{"compound": "Sr₄Cu₃Si", "space_group": "P6̄m2, #187", "method": "r²SCAN, for the best-conducting or the mean polarisation", "remark": "above a zero of ε1 at 4.56 eV that is too damped to count", "lowest plasmon energy for the electric field along the most conductive direction or averaged over directions [eV]": 6.33}
{"compound": "Tm3Ni3Al", "space_group": "Cmcm", "method": "r²SCAN, for the best-conducting or the mean polarisation", "remark": "above a zero of ε1 at 5.77 eV that is too damped to count", "lowest plasmon energy for the electric field along the most conductive direction or averaged over directions [eV]": 14.67}
{"compound": "CuIn₂Se₄", "space_group": "I4̄, #82", "method": "r²SCAN+rVV10, for the best-conducting or the mean polarisation", "lowest plasmon energy for the electric field along the most conductive direction or averaged over directions [eV]": 1.24}
{"compound": "Na₈Cd", "space_group": "I4/mmm, #139", "method": "r²SCAN+rVV10, for the best-conducting or the mean polarisation", "lowest plasmon energy for the electric field along the most conductive direction or averaged over directions [eV]": 6.67}
{"compound": "Sc₃Cu₄Ge₄", "space_group": "Immm, #71", "method": "r²SCAN, for the best-conducting or the mean polarisation", "remark": "above a zero of ε1 at 1.04 eV that is too damped to count", "lowest plasmon energy for the electric field along the most conductive direction or averaged over directions [eV]": 16.16}
{"compound": "LiErSn", "space_group": "P63mc", "method": "r²SCAN, for the best-conducting or the mean polarisation", "remark": "above a zero of ε1 at 0.61 eV that is too damped to count", "lowest plasmon energy for the electric field along the most conductive direction or averaged over directions [eV]": 13.55}
{"compound": "Ca₅Au₃", "space_group": "I4/mcm, #140", "method": "r²SCAN+rVV10, for the best-conducting or the mean polarisation", "remark": "above a zero of ε1 at 3.68 eV that is too damped to count", "lowest plasmon energy for the electric field along the most conductive direction or averaged over directions [eV]": 10.26}
{"compound": "orthorhombic tungsten monophosphide", "method": "r²SCAN, for the best-conducting or the mean polarisation", "remark": "above a zero of ε1 at 0.83 eV that is too damped to count", "lowest plasmon energy for the electric field along the most conductive direction or averaged over directions [eV]": 23.79}